First-principles data

A sheet of InGaSe2 was studied in r2SCAN+SOC, where its average in-plane Young's modulus of the sheet equals 62.35 N/m.
Within RPBE, a nanosheet of MoSe₂ is found to have an average in-plane Young's modulus of the sheet of 93.28 N/m.
Within PBE, a nanosheet of LiAlBr₄ is found to have an average in-plane Young's modulus of the sheet of 25.35 N/m.
Within PW91, a nanosheet of WSe₂ is found to have an average in-plane Young's modulus of the sheet of 114.7 N/m.
A nanosheet of WTe₂ was studied in PBE, where its average in-plane Young's modulus of the sheet equals 86.04 N/m.
Within PET-OMat-S (machine-learned potential), a nanosheet of ZrSnS₄ is found to have an average in-plane Young's modulus of the sheet of 57.30 N/m.
A nanosheet of ZrSSe was studied in PBE, where its average in-plane Young's modulus of the sheet equals 66.45 N/m.
A sheet of MoS2 was studied in PBE+D3(BJ), where its average in-plane Young's modulus of the sheet equals 131.2 N/m.
Within PBEsol, a sheet of ZrS2 is found to have an average in-plane Young's modulus of the sheet of 75.01 N/m.
Within PBE, a nanosheet of As₂Te₃ is found to have an average in-plane Young's modulus of the sheet of 34.90 N/m.
Within PBE, a nanosheet of PtS₂ is found to have an average in-plane Young's modulus of the sheet of 79.87 N/m.
A nanosheet of HfZrSnSe₆ was studied in PBEsol, where its average in-plane Young's modulus of the sheet equals 52.04 N/m.
A nanosheet of CdCl₂ was studied in PBE, where its average in-plane Young's modulus of the sheet equals 24.12 N/m.
A nanosheet of AlBN₂ was studied in RPBE+D3, where its average in-plane Young's modulus of the sheet equals 146.9 N/m.
A sheet of PbSe was studied in LDA, where its average in-plane Young's modulus of the sheet equals 25.78 N/m.
Within PET-MAD-S 1.6 (machine-learned potential), a nanosheet of SnS₂ is found to have an average in-plane Young's modulus of the sheet of 67.85 N/m.
Within PBE, a nanosheet of Cu₂SO₄ is found to have an average in-plane Young's modulus of the sheet of 31.32 N/m.
A nanosheet of NbO₂ was studied in SevenNet-l3i5 (machine-learned potential), where its average in-plane Young's modulus of the sheet equals 99.12 N/m.
Within LDA, a nanosheet of ordered In₀.₅Ga₀.₅Te is found to have an average in-plane Young's modulus of the sheet of 52.68 N/m.
A sheet of Mo2Se3Te was studied in PET-OMat-S (machine-learned potential), where its average in-plane Young's modulus of the sheet equals 85.71 N/m.
A nanosheet of ordered In₀.₅Ga₀.₅O was studied in SevenNet-0 (machine-learned potential), where its average in-plane Young's modulus of the sheet equals 56.42 N/m.
A nanosheet of ordered Cd₀.₅Zn₀.₅Br₂ was studied in LDA, where its average in-plane Young's modulus of the sheet equals 34.22 N/m.
Within PBE, a sheet of HfS2 is found to have an average in-plane Young's modulus of the sheet of 78.26 N/m.
Within SevenNet-l3i5 (machine-learned potential), a nanosheet of Bi₂SeTe₂ is found to have an average in-plane Young's modulus of the sheet of 35.51 N/m.
A nanosheet of Bi₂Te₃ was studied in PET-MAD-S 1.6 (machine-learned potential), where its average in-plane Young's modulus of the sheet equals 42.06 N/m.
A nanosheet of ordered InSe₀.₅S₀.₅ was studied in PBE+D3(BJ), where its average in-plane Young's modulus of the sheet equals 50.52 N/m.
A sheet of WSeTe was studied in r2SCAN, where its average in-plane Young's modulus of the sheet equals 107.1 N/m.
Within PET-OMAD-S (machine-learned potential), a sheet of SnSe2 is found to have an average in-plane Young's modulus of the sheet of 52.66 N/m.
A nanosheet of NiO was studied in PET-MAD-S 1.6 (machine-learned potential), where its average in-plane Young's modulus of the sheet equals 129.0 N/m.
A nanosheet of Sn₃S₅Se was studied in PBEsol, where its average in-plane Young's modulus of the sheet equals 68.28 N/m.
Within PBE, a nanosheet of GeS is found to have an average in-plane Young's modulus of the sheet of 18.09 N/m.
Within SevenNet-0 (machine-learned potential), a nanosheet of TiSSe is found to have an average in-plane Young's modulus of the sheet of 44.70 N/m.